DFT results

Within r²SCAN+U, Na3MnCl6 in P21/c is found to have an electron occupation of the 3d subshell per manganese atom of 5.0, a VBM-referenced center of mass of the occupied Mn 3d partial DOS of -3.74 eV, an electron occupation of the 3p subshell per chlorine atom of 5.6 and a VBM-referenced center of mass of the occupied Cl 3p partial DOS of -1.81 eV.
Ba3MgAg in Cmcm was studied in r²SCAN, where its mean Bader basin volume V_Bader of Ba equals 41.2 Å^3, its mean Bader basin volume V_Bader of Mg equals 46.4 Å^3 and its mean Bader basin volume V_Bader of Ag equals 47.4 Å^3.
Within r²SCAN+rVV10, Rb3TeSe2 in P-62m is found to have an electron occupation of the 4p subshell per rubidium atom of 6.0, a VBM-referenced center of mass of the occupied Rb 4p partial DOS of -11.10 eV, an electron occupation of the 5s subshell per tellurium atom of 1.8, a VBM-referenced center of mass of the occupied Te 5s partial DOS of -10.12 eV, an electron occupation of the 5p subshell per tellurium atom of 4.8 and a VBM-referenced center of mass of the occupied Te 5p partial DOS of -1.49 eV.
Fe3Ge2O8 in P21/c was studied in r²SCAN+U, where its incompressibility equals 141 GPa.
Within r²SCAN, BaMg3 in Cmcm is found to have a shear modulus of 10.3 GPa, a Young's modulus (Y) of 27.0 GPa, a lateral contraction ratio ν of 0.30, a volumetric mass density of 2.68 g cm⁻³, a hydrostatic bulk modulus of 22.6 GPa and a universal elastic anisotropy index of 1.3.
PrNdS2F2 in P4mm was studied in r²SCAN shifted to the HSE06 gap, where its zero-frequency electronic refractive index equals 2.30, its optical permittivity ε_opt equals 5.31, its real refractive index (589 nm) equals 2.41, its optical birefringence (λ → ∞) equals 0.166, its birefringence Δn at 589 nm equals 0.220 and its photon energy hν at the 1 per micron onset of direct absorption equals 2.64 eV.
Within r²SCAN+U, K2PuCl6 in C2/m is found to have a VBM-referenced center of mass of the occupied Cl 3p partial DOS of -1.44 eV.
Within r²SCAN+rVV10, RbNaAgSb in P21/m is found to have an electron band mass of 0.30 m0.
Within HSE06, Y2BiP in R-3m is found to have a calculated Eg of 0.00 eV.
YZnAl4 in Cmcm was studied in r²SCAN, where its unscreened free-carrier plasma energy ħω_p equals 4.55 eV, its unscreened plasma energy (minimum over polarisation directions) equals 4.07 eV, its lowest bulk plasmon energy equals 14.48 eV, its Q_LSP (−ε′/ε″) at 633 nm equals 0.26, its total solar absorptance of an opaque surface equals 30 % and its visible light transmittance of a 10 nm film equals 13 %.
CuPt3O8 in R-3m was studied in r²SCAN+U+rVV10, where its max. atomic-sphere spin moment ms equals 0.86 Bohr magnetons.
Within r²SCAN+rVV10, Cs2Pd2ThTe4 in C2/m is found to have a ħω_p of 1.62 eV, an rms band velocity at the Fermi level of 3.05 ×10⁵ m/s, a product of resistivity and mean free path of 59.7 ×10⁻¹⁶ Ω m², a smallest intraband plasma frequency of 0.39 eV, a ħω_p (max) of 2.60 eV and a ρ × λ (best axis) of 23.9 ×10⁻¹⁶ Ω m².
Mg7Au2Ga in P3m1 was studied in r²SCAN, where its ε″ (interband, 3 eV) equals 9.8 and its ε″ (interband, 5 eV) equals 2.6.
Within r²SCAN, LaScB12 in P4/mmm is found to have a N_5d(EF) of La in states/(eV·La atom) of 0.28, a N_4f(EF) of La in states/(eV·La atom) of 0.12, a N_3d(EF) of Sc in states/(eV·Sc atom) of 0.88 and a N_2p(EF) of B in states/(eV·B atom) of 0.055.
TaWMo2 in Fm-3m was studied in r²SCAN, where its shear modulus equals 119 GPa, its Young's modulus (Y) equals 311 GPa, its lateral contraction ratio ν equals 0.31, its volumetric mass density equals 14.3 g cm⁻³, its hydrostatic bulk modulus equals 270 GPa and its universal elastic anisotropy index equals 0.26.
LiCa2Mn2Si5O14(OH) in P-1 was studied in r²SCAN+U, where its logarithmic volume derivative of the magnetic moment equals 0.02 and its hydrostatic bulk modulus equals 99.0 GPa.